- sp²-bonded amorphous BN, reaction B-N + H2S → B-SH + H-N of one molecule with one B-N bond, at one 1.41 Å bond picked for a low transition state, with the attacked B bonded to 3 N, and the leaving N to 3 B at angles of 112° and 123° to the bond: transition-state theory on r2SCAN+rVV10 (remark: not checked against measurements; the glass is a bond-switching model; other bonds change too; the highest of 2 saddles; rough, as the saddle's unstable mode wasn't resolved; the attacked bond doesn't fully break; no tunnelling or back reaction) log10 prefactor (s⁻¹, incl. ZPE term, 900 °C) 10.5
- decomposition of surface-bound CH3C(CH)O to surface-bound CH3CCH and oxygen adatom on Ir(100): harmonic transition-state theory on r2SCAN+rVV10//rev-vdW-DF2 (remark: the same calculation in rev-vdW-DF2 missed its lab check on barriers) log10(k_f/s⁻¹) at 200 °C 2.9, log10(k_f/s⁻¹) at 300 °C 4.7, log10(k_f/s⁻¹) at 400 °C 6.0, 300 °C reverse rate constant per site at unit coverages, log10(k/s⁻¹) 1.4
- migration of the H atom deeper into Mo at its (111) surface, the most weakly bound atom of an adsorbed layer of 15.5 H atoms/nm² (8 per cell), with the others left on the surface, from its most stable site on the surface to that up to 2.15 Å deep, no tunneling: BEEF-vdW + harmonic transition-state theory on rescaled rev-vdW-DF2 geometries and vibrations (remark: not checked against measurements; a lower route may have been missed; rough, as the saddle is mainly a motion of other atoms) log₁₀(k/s⁻¹) at 200 °C 3.3, log₁₀(k/s⁻¹) at 300 °C 5.0, log₁₀(k/s⁻¹) at 400 °C 6.2
- amorphous InGaZn4O7 with an amorphous Al2O3 overlayer, O atom (bonded to 2 Al at 1.79 to 1.80 Å and 1 Zn at 1.92 Å; bonded to the added Zn; 2.4 Å into the amorphous Al2O3 from the interface) at Zn on Al's site (charge -1; 2.1 Å into the amorphous Al2O3 from the interface) in a stack: r2SCAN ΔSCF on HSE06 geometries (remark: atoms' shifts narrowly missed their lab check; one small model of the interface) O 1s BE shift (reference: mean peak position inside the amorphous Al2O3, defect absent) -0.18 eV
- bare, unpassivated (100) TiN, C atom (in CH3Al; bonded to 3 H and Al, and to Ti of the surface) of the adsorbed product of the step AlMe2* → AlMe* + Me* (earlier: AlMe3 monomer dissociates at its bond to Me), coverage 0.86 per nm²: RPBE ΔSCF on r2SCAN+rVV10 geometries (remark: its lab check passed, but had no case like this; the program warned about the relaxation's electronic state; the product may have lower forms) C 1s binding energy (referenced to the Fermi level, calibrated to one measured line) 283.93 eV
- reaction AlH3(N(CH3)3)* → AlH2(N(CH3)3)* + H* on Al-terminated Al3Ta(110) precovered with 7.2 CH3 per nm², 1.4 nm² cell: harmonic transition-state theory on rev-vdW-DF2 (remark: this method missed its lab check on clean surfaces' barriers; an adsorbed state may be short-lived; the layer has a lower arrangement that the search missed; only an estimate, as no saddle converged; may be too fast, as any rise to the separated fragments isn't counted) log10(k_f/s⁻¹) at 200 °C 11.9, log10(k_f/s⁻¹) at 300 °C 12.1, log10(k_f/s⁻¹) at 400 °C 12.2
- amorphous Ga-Zn oxide (Ga:Zn = 1:5), O atom (neighbours Ga at 1.84 Å (which has 4 O), Zn at 1.88 Å (4 O), Zn at 1.91 Å (4 O)), defect-free, quenched sample 4, 1 eV broadening, energy scale calibrated to ZnO's measured peak: LAK with a full core hole on r2SCAN geometries (remark: not checked against measurements; a learned potential made the glass) O K-edge XANES peak cross-section (only peak) 1.14 Mb
- hydroxylated α-Al2O3(0001), with 15.3 bridging OH per nm², ordered monolayer of the aminosilane C10H16F9NSi (O-H* + R-SiMe2(NMe2) → O-SiMe2R* + HNMe2, R = 1H,1H,2H,2H-perfluorohexyl), 2.56 molecules per nm², 2 per cell: optB88-vdW on rev-vdW-DF2 geometries (remark: not checked against measurements) SAM formation energy per molecule vs the unfunctionalized surface and gas-phase precursor (negative if exothermic) -1.04 eV
- Pt (platinum) in Fm-3m, step running along the [011] direction on the (100) facet, unreconstructed, one layer high: PBEsol (remark: not checked against measurements; not converged with the slab's thickness or the k-mesh; fitted to a few narrow terraces) prefactor A of the repulsive energy per unit length A/w² between steps a distance w apart 678 meV Å
- TaH2Cl3 + H2 → TaH3Cl2 + HCl (gas-phase protonolysis): ωB97X-D3(BJ) distance between the Ta and Cl atoms of the reacting bond in the first reactant 2.28 angstrom, Mayer bond order of the reacting Ta-Cl bond in the first reactant 1.21, Hirshfeld atomic charge on tantalum in reactant 1 0.57 e, length of the reacting H–H bond in the second reactant 0.76 angstrom, Mayer bond order (MBO) of the second reactant's reacting H–H bond 1.00
- amorphous In-Zn oxide (In:Zn = 1:5), O atom (bonded to 4 Zn; 2.72 Å from the defect) at an O vacancy (charge +2; the missing O was bonded to 4 Zn; nearest metals Zn at 1.7 Å, Zn at 2.4 Å, Zn at 2.7 Å, Zn at 2.9 Å and In at 3.1 Å): LAK on r2SCAN geometries (remark: such values missed their lab check; a learned potential made the glass; includes a lasting rearrangement of the glass) ¹⁷O quadrupolar coupling constant C_Q -2.29 MHz
- Nb4N3 in I4/mmm, interstitial Ti (Ti_{i}) diffusion: PBEsol on r2SCAN geometries (remark: not checked against measurements) in-plane migration barrier, (001) plane 2.10 eV, 3D migration barrier 3.38 eV, highest saddle-point energy along the Ti diffusion path relative to bulk Ti 7.53 eV
- polar orthorhombic (Pca21) Hf0.25Zr0.75O2 with Si on 6.25% of the cation sites, stress-free, one quasi-random Zr23Hf7Si2O64 cell, single domain, axis 1 the long one and 3 along the polarization as counted from fluorite: PBEsol (remark: not checked against measurements; a more distorted form of the stress-free polar phase is lower) elastic tensor component C11 296 GPa, elastic tensor component C22 364 GPa, elastic tensor component C33 363 GPa, elastic tensor component C23 133 GPa, elastic tensor component C13 94 GPa, elastic tensor component C12 124 GPa
- outward migration of carbon at Ru(10-11), 1.5 C atoms/nm², from its most stable site up to 2.15 Å deep to that on the surface: RPBE + harmonic transition-state theory on rescaled rev-vdW-DF2 geometries and vibrations (remark: the same calculation in rev-vdW-DF2 missed its lab check) log₁₀(k/s⁻¹) at 200 °C 12.9, log₁₀(k/s⁻¹) at 300 °C 13.0, log₁₀(k/s⁻¹) at 400 °C 13.0
- gas-phase oxidative addition WCp2 + GeH4 → WH(GeH3)Cp2: transition-state theory with Eckart tunneling on ωB97M-V//ωB97X-D3(BJ) (remark: this method missed its lab check on rates; spin-contaminated; needs a change of spin, so may be far slower; another path, which needs no crossing of spins, may set the rate; may be far slower at low pressure; strong spin-orbit coupling is left out) log10 of the high-pressure-limit rate constant (cm³ molecule⁻¹ s⁻¹) for the singlet pathway at 100 °C -16.8, log10 of the high-pressure-limit rate constant (cm³ molecule⁻¹ s⁻¹) for the singlet pathway at 200 °C -15.9, log10 of the high-pressure-limit rate constant (cm³ molecule⁻¹ s⁻¹) for the singlet pathway at 300 °C -15.3, log10 of the high-pressure-limit rate constant (cm³ molecule⁻¹ s⁻¹) for the singlet pathway at 400 °C -14.9
- ordered Hf0.5Zr0.5O2 in Pc, vacancy-W pair (v_{Hf}–W_{Hf}), polar orthorhombic phase, Hf and Zr in alternate (001) planes, charge -3, spin 1/2, about C1 symmetry, nucleus: O with 1 W at 2.02 Å, 2 Zr at 2.15 to 2.26 Å and 1 Hf at 2.37 Å, 2.02 Å from the atom with the most spin: r2SCAN on HSE06 geometries (remark: in a test radical the isotropic part was over 25% off the all-electron value) ¹⁷O hyperfine coupling (A_xx + A_yy + A_zz)/3 -1.79 MHz, electron–nuclear dipolar coupling constant T for ¹⁷O (A∥ = A_iso + 2T) -3.77 MHz